DFT results

crystal & case & method & remark & average length of the bonds undergoing the stretching vibration [Å] & longitudinal Cartesian force constant between the bonded atoms [eV/Å²] \\
\hline
amorphous SiO$_2$ surface carrying 4.1 × 10¹⁴ OH/cm² & band of the Si-Cl stretch of Cl bonded to Si (mixed with the skeletal bend at Si bonded to two C, Cl and O; one mode per cell) at the reacting site after the step O-H* + SiMe3Cl → O-SiMe2Cl* + CH4, 1.5 nm² per periodic cell & r²SCAN+rVV10 & one small patch, and a learned potential made the glass; the product may have lower forms & 2.097 & 10.9 \\